Calculated properties

crystal, symmetry, system, theory, result
NaAgCl6, "P-1, no. 2", -, HSE06+D3(BJ), calculated widest gap near the Fermi level 2.380 eV; calculated gap between filled and empty levels 1.997 eV
NbSe2 (niobium diselenide), "P6_3/mmc, no. 194", "substitutional platinum impurity at the niobium site (PtNb) (site 2 of 2), 1 out of 16", r2SCAN+D3(BJ), lattice constant a 3.460 Å; lattice constant c 25.21 Å; mean distance from the doped site to its 6 nearest neighbours 2.634 Å; change in volume per atom 0.278 %